Computed values

manganese diphosphide (MnP2) (P6/mmm) by PET-OMat-S (machine-learned potential) (remark: not the ground state) => enthalpy of formation 0.32 eV atom⁻¹
Nb2Mo5 (I4/mmm), uniaxial strain ε = -1.6% along [110] by r2SCAN meta-GGA => density of states N(E) averaged over approximately EF ± 0.2 eV 0.504 states/eV per atom, strain energy per atom 3.096 meV per atom, uniaxial stress (tension positive) -3.932 GPa